RPA@r2SCAN predicts that Ti₂Au₂AlTl in P-4m2 has an enthalpy of mixing ΔH_mix from the F-43m end members TiAuAl and TiAuTl of -0.799 meV atom⁻¹.